First-principles data

Compound; Case; Method; Remark; NQCC C_Q for ¹⁷O [MHz]
low-density a-InGaZnO4 model with ρ = 5.53 g·cm⁻³; O atom (bonded to 4 In at 2.15 to 2.28 Å), quenched, defect-free, sample ID 8; r2SCAN with semicore states; "such values missed their lab check; a learned potential made the glass"; 3.27